At the r2SCAN+rVV10 with HSE06 band edges level, Pb_Zn in MgZnSe2 (P-4m2) (ordered compound, μi set to the pure elements) (remark: not checked against measurements) shows a formation energy with Fermi level in mid gap of 1.41 eV and a most stable charge with Fermi level in mid gap of 0.00 e.